Simulation summary

Q: What does r²SCAN+rVV10 give for the Mo(110)/ThO$_{2}$(110) (fluorite type) interface?
A: The separation between the metal and substrate slabs is 2.21 Å.